DFT results

We ran r2SCAN on Ba3ScAlO6 (Cmmm) and found that its electron effective mass m* is 0.96 m0.
When monoclinic AgCsS₃ (#15) (biaxially strained by +2% in the (001) plane) is calculated with r2SCAN, the electron effective mass m* is 0.57 m0.
We ran GLLB-SC on hexagonal cadmium telluride (biaxially strained by +1.6% in the (101̄0) plane, cell otherwise fixed) and found that its electron effective mass m* is 0.08 m0. Measurements on unstrained CdTe (cubic, F-43m) find an electron mass of 0.096 m_e.
We ran GLLB-SC on hexagonal zinc telluride (#186) (uniaxial strain ε = -1% along [112̄0]) and found that its electron effective mass m* is 0.10 m0. When unstrained ZnTe (phase not stated) is measured, the electron mass is 0.122 m_e (3.5 K, cyclotron resonance).
We ran rVV10 on triclinic C₈H₁₀N₂O₆ (#1) (under 3 GPa pressure) (remark: doubtful) and found that its electron effective mass m* is 3.91 m0.
We ran mBJ on cubic nickel orthosilicate (Ni₂SiO₄) (#227) (uniaxial [111] strain of -1.5%, laterally clamped) and found that its electron effective mass m* is 2.07 m0.
When tetragonal BiCa₄S₂Cl (#139) is calculated with PBEsol (remark: doubtful), the electron effective mass m* is 0.40 m0.
We ran mTASK on tetragonal AlCuMg₂S₄ (#121) and found that its electron effective mass m* is 0.40 m0.
When wurtzite CdS (P63mc) is calculated with rSCAN, the electron effective mass m* is 0.14 m0. Experimentally, CdS (P63mc) has an electron mass of 0.2 m_e (at Γ).
When orthorhombic calcium orthostannate (Ca₂SnO₄) (#55) (biaxially strained by +3% in the (010) plane) is calculated with r2SCAN, the electron effective mass m* is 0.37 m0.
When scheelite-type zirconium germanate is calculated with r2SCAN, the electron effective mass m* is 1.00 m0.
We ran r²SCAN+rVV10 on triclinic Cd₂Ba₇Li₂P₁₂O₄₀ (#2) and found that its electron effective mass m* is 0.83 m0.
We ran LDA on β-silicon nitride (uniaxial strain ε = -0.8% along [0001]) and found that its electron effective mass m* is 0.49 m0. Experiment gives Si3N4 (amorphous) an electron mass of 0.5 m_e (film, approximate value).
We ran r²SCAN+rVV10 on monoclinic Ta₂Lu₃Y₃O₁₄ (#5) (+3.6% [010]/[001] shear strain) and found that its electron effective mass m* is 1.15 m0.
When Hg3Mg4S3Te4 (R3m) is calculated with HLE16 (remark: doubtful: the gap is so narrow that the bands may be inverted), the electron effective mass m* is 0.19 m0.
We ran LDA on rhombohedral titanium nitride bromide (TiNBr) (#166) (biaxially strained by +1.5% in the (0001) plane, cell otherwise fixed) and found that its electron effective mass m* is 1.38 m0.
When orthorhombic indium monosulfide (InS) (#58) is calculated with PBEsol, the electron effective mass m* is 0.24 m0. Experiment gives it an electron mass of 0.4 m_e (orthorhombic).
We ran PBEsol on thortveitite-type magnesium pyroarsenate (#12) and found that its electron effective mass m* is 0.40 m0.
We ran PBEsol on moganite (SiO2) (C2/c) (-0.8% biaxial strain in the (010) plane) and found that its electron effective mass m* is 0.50 m0. In the lab, SiO2 (amorphous) shows an electron mass of 0.5 m_e (film, tunnelling effective mass, thermally grown thin oxide, Fowler-Nordheim tunnelling).
When cubic aluminum nitride (AlN) (#225) (uniaxial strain ε = -3% along [110]) is calculated with r2SCAN, the electron effective mass m* is 0.37 m0.
When tetragonal InCuMg₂Se₄ (#82) (under 6 GPa pressure) is calculated with PBEsol, the electron effective mass m* is 0.13 m0.
We ran PBEsol on BaAl2Ga2O7 (P63/m) and found that its electron effective mass m* is 0.36 m0.
We ran LMBJ on beta-SnS (Cmcm) and found that its electron effective mass m* is 0.26 m0. Measurements on SnS (Pnma) find an electron mass of 0.45 m_e (density-of-states, approximate).
We ran r2SCAN on monoclinic sodium pyrosilicate (Na₆Si₂O₇) (#12) and found that its electron effective mass m* is 0.59 m0.
When monoclinic HgPbS₂ (#11) is calculated with HSEsol, the electron effective mass m* is 0.18 m0.
We ran r2SCAN on trigonal germanium carbide (GeC) (#156) (under 6 GPa pressure) and found that its electron effective mass m* is 0.45 m0.
When orthorhombic ordered Ba₀.₂₅Sr₀.₅Ca₀.₂₅S (#65) (biaxially strained by -3% in the (001) plane, cell otherwise fixed) is calculated with TPSS (remark: doubtful), the electron effective mass m* is 0.41 m0.
When CaIn2Po4 (I422) is calculated with TASK, the electron effective mass m* is 0.19 m0.
We ran PBEsol on tetragonal SnZnNa₂Se₄ (#121) (under 4 GPa pressure) and found that its electron effective mass m* is 0.37 m0.
We ran BLYP on orthorhombic ordered Mg₀.₂₅Zn₀.₇₅S₀.₂₅Te₀.₇₅ (#38) (uniaxial [100] strain of +2%, laterally clamped) (remark: doubtful: the differences between the cells may be largely numerical noise or rounding) and found that its electron effective mass m* is 0.10 m0.
When monoclinic ordered Ga₀.₄Al₀.₆As₀.₂Sb₀.₈ (#8) (uniaxial strain ε = -1% along [010]) is calculated with r2SCAN (remark: doubtful), the electron effective mass m* is 0.16 m0.
We ran r2SCAN on Si3C4 (C2/m) (+4.5% shear strain between [100] and [010]) and found that its electron effective mass m* is 0.38 m0.